Simulation summary

Cu2CdSnSe4 in Pmn21 by r²SCAN → theoretical density 5.70 g cm⁻³, decomposition energy (negative if stable) 12 meV per atom, cohesive energy per atom 3.23 eV per atom; vs lab value: Cu2CdSnSe4 (tetragonal, I-42m): density = 5.75 g/cm³ (experimental density)
AgGa16Sn7O32 in Cm, (100) surface by r²SCAN (remark: may be polar) → specific surface energy 0.9 J/m^2
PdAu6 (10-10) in R-3m, No. 166 by r²SCAN → specific surface energy 1.0 J/m^2
Hg3ZnS4 in P-43m, No. 215, neutral Zn vacancy (V_Zn), Zn-rich by r²SCAN+rVV10 → E_f 3.6 eV
K2PbO3 (potassium plumbate) in Cmc2_1, No. 36 by HSE06+D3 → E_f -1.3 eV per atom
Nb5Mo4 in I4/mmm, No. 139 by r²SCAN → incompressibility 217 GPa
Sc3IrO6 in R-3 by r²SCAN → shear modulus μ 64 GPa, Young's modulus 174 GPa
La3BiSe6 in Cmc2_1, No. 36 by HSE → calculated smallest direct gap 2.04 eV, calculated SOC-corrected band gap 1.70 eV
BeO (beryllium oxide) in F-43m, No. 216 by r²SCAN → incompressibility 225 GPa; vs lab value: BeO (wurtzite, P63mc): bulk modulus = 220.1 GPa
W3Re in Pm-3n, (210) surface by r²SCAN → specific surface energy 3.6 J/m^2
TiSn9O20 in C2/m, No. 12 by HSE → calculated SOC-corrected band gap 3.27 eV
Zr2RhGe2 in C2/m, No. 12 by r²SCAN → theoretical density 8.07 g cm⁻³, decomposition energy (negative if stable) 33 meV per atom, cohesive energy per atom 5.84 eV per atom, total density of states (TDOS) at EF 0.42 per eV per atom